According to r2SCAN+rVV10, Na4PbSi2Se6 (C2) has a hole effective mass along a direction 12° from [101] of 0.61 m_0, an effective hole mass parallel to b of 1.9 m_0 and a hole effective mass along a direction 18° from [10$\bar{1}$] of 2.5 m_0.

At the r²SCAN level, GdCuW$_2$O$_8$ (P$\bar{1}$) shows a hole effective mass along a direction 7° from [110] of 7.5 m_0, a hole effective mass along a direction 7° from [101] of 24 m_0 and a hole effective mass along a direction 4° from [011] of 32 m_0.

At the r2SCAN+rVV10 level, Tb$_7$PtI$_{12}$ (R$\bar{3}$) shows a hole effective mass in the ab plane of 6.3 m_0 and a m*$_h$,∥c of 4.4 m_0.

According to r2SCAN+rVV10, CaHAsO$_4$·H$_2$O (Pbcn) has an effective hole mass parallel to b of 8.5 m_0, an a-axis hole mass m$_h$,a of 24 m_0 and a m*$_h$,∥c of 44 m_0.

According to r2SCAN+U, Cr(SeO$_3$)F (P$\bar{1}$) has a hole effective mass at 20° from the normal to the ab plane of 3.4 m_0, a hole effective mass along a direction 19° from [11$\bar{1}$] of 7.4 m_0 and a hole effective mass m$_h$* at 11° from [100] of 14 m_0.

At the r²SCAN level, Ag$_2$MgF$_4$ (Cmmm) shows an a-axis hole mass m$_h$,a of 0.77 m_0 and a m*$_h$,∥c of 1.8 m_0.

At the r2SCAN+rVV10 level, CsDyZnS3 (Cmcm) shows an a-axis hole mass m$_h$,a of 0.36 m_0, a m*$_h$,∥c of 3.0 m_0 and an effective hole mass parallel to b of 6.5 m_0.

At the r2SCAN+U level, ZnMnSi$_4$O$_{10}$ (P4/ncc) shows a hole effective mass in the ab plane of 7.1 m_0.

According to r²SCAN, Rb$_2$AuPuO$_6$ (I4/mmm) has a hole effective mass in the ab plane of 0.78 m_0.

At the r2SCAN+rVV10 level, K$_3$SmTb$_2$Te$_6$ (C2/m) shows an effective hole mass parallel to b of 0.38 m_0, an a-axis hole mass m$_h$,a of 0.38 m_0 and an out-of-plane hole effective mass (⊥ ab) of 2.1 m_0.

According to r²SCAN, Ca$_4$Al$_2$Si$_2$O$_{11}$ (C2) has an effective hole mass parallel to b of 1.6 m_0 and an a-axis hole mass m$_h$,a of 2.0 m_0.

According to r2SCAN+U+rVV10, LiMnI$_3$ (C2/m) has a hole effective mass along a direction 13° from [10$\bar{1}$] of 0.83 m_0, a hole effective mass at 25° from the normal to the ab plane of 3.8 m_0 and an effective hole mass parallel to b of 14 m_0.